Calculated properties

ScIn₂AlO₆ (Cm), (010) in-plane biaxial strain of -2% by DFT-LDA → computed bandgap energy 2.68 eV
In₂AlN₃ (R3) by HSE06@PBE → computed bandgap energy 1.66 eV
Ge2Bi2Te5 (Cm) by GGA-PBE → computed bandgap energy 0.20 eV
Ti₂TaNbN₄ (P2/m), under an applied pressure of 4 GPa by vdW-DF-cx → computed bandgap energy 0.00 eV
AgLuO₂ (R3̄m) by PBE0@PBE → computed bandgap energy 3.00 eV
PtNiGe₂ (Pmc2₁), (001) in-plane biaxial strain of -1.6% by LAK → computed bandgap energy 0.00 eV
gallium monotelluride (GaTe), two-dimensional crystal by GGA-PBEsol → computed bandgap energy 1.53 eV
Li₂BaMgP₂O₈ (P3̄) by HSE06@PBE → computed bandgap energy 7.52 eV
Li₅Bi (R32) by GGA-PBE → computed bandgap energy 0.00 eV
TiSi3C4 (P3m1) by GGA-PBEsol → computed bandgap energy 1.00 eV
B2 AuCd, (110) in-plane biaxial strain of +0.5% by GGA-PBEsol → computed bandgap energy 0.00 eV
MgCd₂Te₃ (P3m1), (0001) in-plane biaxial strain of +2% by GGA-PBEsol → computed bandgap energy 0.87 eV